Simulation summary

Task: estimate the harmonic transition-state theory on optB88-vdW//rev-vdW-DF2 result for N2H4* → 2 NH2* over rhodium(211) bearing 1.7 (EtCp) per nm² (simulation cell of 1.78 nm² in the surface plane) (remark: the same calculation in rev-vdW-DF2 missed its lab check on clean surfaces' barriers).
Answer: log10 of the forward rate constant in s⁻¹ at 200 °C 11.6, log10 of the forward rate constant in s⁻¹ at 300 °C 11.9, log10 of the forward rate constant in s⁻¹ at 400 °C 12.2 and log10(k_rev/s⁻¹) at 300 °C, per site at unit coverages -8.8

Task: estimate the r2SCAN + T-matrix and Boltzmann transport result for Cr on Sn's site in rutile SnO2 (P42/mnm) (neutral, 2 unpaired electrons, 1e20 defects/cm³, averaged over directions) (remark: this method missed its lab check; leaves out scattering by the defect's spin or reorientation).
Answer: κ_L reduction at room temperature 17 % and increase in thermal resistivity at room temperature 4.3 m K/kW

Q: What does r2SCAN molecular dynamics give for one impact of a neutral 25 eV Br atom on β-Si3N4(0001) (clean, reconstructed surface) (normal incidence, aimed 0.1 Å from the highest Si atom, along a line passing 0.10 Å from Si 0.6 Å below the top and 1.66 Å from N at the top, slab at 0 K, depths measured down from the host's highest atom, negative above it) (remark: one trajectory, not a mean)?
A: The substrate kinetic energy E_k at 68.2 fs is 5.99 eV, the substrate kinetic energy E_k at 106.8 fs is 5.91 eV, the substrate kinetic energy E_k at 136.5 fs is 7.37 eV, the substrate kinetic energy E_k at 164.2 fs is 9.62 eV, the substrate kinetic energy E_k at 228.3 fs is 7.37 eV and the substrate kinetic energy E_k at 269.9 fs is 5.67 eV.

Q: What does transition-state theory on ωB97M-V//r2SCAN+rVV10 give for the reaction O-GaEt2* + O3 → O-GaEt(CH2CH2-OOOH)* (oxidant's insertion; following O-H* + GaEt3 → O-GaEt2* + C2H6; the grafted Ga is bonded to one O and one OH of the surface) on hydroxylated β-Ga2O3(010), with 5.8 terminal OH and 5.8 bridging OH per nm² (1.37 nm² cell) (remark: not checked against measurements; a higher saddle may lie on the way; a lower path may exist; an electron probably moves on adsorption; one determinant describes ozone poorly; the surface has already gained unpaired spins)?
A: The base-10 logarithm of the rate constant (s⁻¹) at 100 °C, with the adsorbed state as the initial state is -9.9, the base-10 logarithm of the rate constant (s⁻¹) at 200 °C, with the adsorbed state as the initial state is -5.1, the base-10 logarithm of the rate constant (s⁻¹) at 300 °C, with the adsorbed state as the initial state is -2.0 and the base-10 logarithm of the rate constant (s⁻¹) at 400 °C, with the adsorbed state as the initial state is 0.1.

Q: What does CCSD(T)//ωB97X-D3(BJ) give for the gas-phase dissociative electron attachment e⁻ + Ir(Me-amd) → Ir⁻ + Me-amd (Me-amd: N,N'-dimethylacetamidinato) (remark: not checked against measurements)?
A: The E_th (thermochemical, 0 K) is 1.53 eV.

Q: What does HSE06 give for vanadium (V, which isn't a vacancy) on Al's site in AlSb (F-43m) (remark: this method missed its lab check on levels)?
A: The 0–0 transition energy for hole capture starting from charge state -1 is 0.95 eV, the relaxation energy for hole capture in charge state -1 is 0.16 eV, the average phonon energy for hole capture in charge state -1 is 26 meV, the HR factor S, lower limit (h⁺ capture, charge state -1) is 6.2, the ΔE_b (classical, nonradiative hole capture, q = -1) is 0.97 eV and the emission peak energy for radiative hole capture in charge state -1 is 0.79 eV.

Task: estimate the r2SCAN result for Zn at the Σ5 symmetric tilt grain boundary on the (310) plane with [001] tilt axis in fcc Ir (Ir substitutional site, 2.3 Å off the boundary plane, 1 solute/0.94 nm²) (remark: this method missed its lab check).
Answer: ΔE_seg (bulk Ir substitutional reference, negative = exothermic segregation) 0.01 eV

Q: What does r2SCAN+rVV10 give for atomic Au on a single PtS2 sheet (1T polytype, isolated adatom)?
A: The adatom–S bond length (shortest) at the lowest-barrier diffusion transition state is 2.28 Å, the adatom height at the transition state of the easiest hop, relative to the clean surface's outermost atom is 2.16 Å, the Bader charge at the saddle point of the lowest-barrier hop is -0.01 e and the abs(μ_spin) on the adatom (Hirshfeld, easiest-hop saddle) is 0.51 μ_B.

Task: estimate the r2SCAN result for an O atom (bonded to 2 In and 1 Ga; 2.92 Å from the defect) at an O vacancy with one H 3.3 Å away (charge -1; as H on metal; the missing O was bonded to 3 In and 1 Zn; the metals nearest to the vacant site are In at 1.7 Å, In at 2.1 Å, In at 2.5 Å, In at 2.7 Å and Zn at 3.7 Å) in amorphous mixed oxide of indium, gallium and zinc in the atomic proportions 3:1:2 (remark: such values missed their lab check; a learned potential made the glass; it may ionize in a larger cell; metals trap two of the electrons, and in HSE06 such forms are almost never as stable as charge +1).
Answer: ¹⁷O quadrupole coupling constant (C_Q) 5.14 MHz and electric-field-gradient (EFG) asymmetry η 0.58

Task: estimate the DD-RSH-CAM result for Li on Zr's site in HfZrO4 (P-1) (an ordered alloy).
Answer: highest stable charge state 1 e and lowest value of q among the stable charge states -3 e

Q: What does r2SCAN give for an isolated 3.12 nm thick (001) slab of Si2W (I4/mmm, tetragonal) (24 atomic layers, Si termination top and bottom, bulk-truncated d_12(Si–W) = 1.29 Å) (remark: not checked against measurements)?
A: The excess energy with respect to bulk at 0 K is 0.144 eV per atom and the surface excess energy based on nominal area at 0 K is 2.68 J m-2.

Q: What does LC-ωPBE-D3(BJ)/SMD//B3LYP-D4 give for the aqueous cleavage of the Si-Cl bond of Si(SiH3)3-Cl (a cluster model of silicon after a halogen's etch) by HO2⁻ (keeping its O-O bond) (plus 3 explicit H2O, etchant conc. 1 M, proceeding associatively on a path other than the lowest found) (remark: this method missed its lab check; rough, as a constrained structure stands in for a saddle)?
A: The effective activation Gibbs energy at 25 °C (maximum rise above the lowest preceding minimum, reactants included) is 26.4 kJ/mol.

Task: estimate the ωB97X-D3(BJ) result for the gas-phase reaction MoH2Cp2 + SiF(OSiH3)3 → MoH2CpF + Si(OSiH3)3(cyclo[CHCHCHCHCH]) (second reactant: a molecular model of a fluoride; surface modeled: silica).
Answer: length of the newly formed Mo–F bond in the first product 1.85 Å, Mayer bond order of the new Mo-F bond in the first product 0.85, q_Hirshfeld(Mo) in product 1 0.50 e, interatomic distance R(Si-C) of the newly created bond in the second product 1.87 Å, Si–C Mayer bond order in the second product (new bond) 0.98 and Hirshfeld partial charge on Si at the reaction center of the second product 0.56 e

Task: estimate the G0W0@ωB97X-D3(BJ)//ωB97X-D3(BJ) result for gaseous BClI2 (name: chlorodiiodoborane).
Answer: binding energy of occupied level 7, counted from the highest, with levels of like energy grouped 13.9 eV, binding energy of occupied level 8, counted from the highest, with levels of like energy grouped 14.0 eV and binding energy of occupied level 9, counted from the highest, with levels of like energy grouped 16.8 eV

Q: What does HSE06 give for an O atom (bonded to 3 Al at 1.75 to 1.87 Å; 3.7 Å from the defect's centre; 1.7 Å into the amorphous Al2O3 from the interface) at an O vacancy (charge 0; 3.0 Å into the amorphous Al2O3 from the interface) in a stack of amorphous ZrO2 on an amorphous Al2O3 substrate (remark: one small model of the interface)?
A: The IAO atomic charge of oxygen in the electronic ground state is -0.91 e.

Q: What does r2SCAN ΔSCF give for a Be–Ca defect pair (Be_i–Ca_Ga) in wurtzite GaN (P63mc, hexagonal) (charge +1, atom: Be with 3 N at 1.59 to 1.67 Å and 5 Ga at 2.21 to 2.53 Å, part of the defect) (remark: such values missed their lab check, which had only other elements; functionals differ on Be's initial-state shifts)?
A: The initial-state Be 1s binding-energy shift with respect to the Be_Ga defect with charge -1 is 1.82 eV and the core-hole screening contribution to the Be 1s binding-energy shift with respect to substitutional Be_Ga with charge -1 is 0.05 eV.